{"formula": "Cs₂PbZnBr₆", "sg": "I4/m, No. 87", "xc": "DFT (PBE)", "electron band mass [m0]": 0.29}